Calculated properties

We ran PET-OMat-S (machine-learned potential) on the magnesium beryllium zinc telluride Mg₂BeZn₃Te₆ (P3m1) and found that its bulk modulus B0 is 40 GPa.
We ran PET-MAD-S 1.6 (machine-learned potential) on K2HgSe (Fm-3m) and found that its bulk modulus B0 is 19 GPa.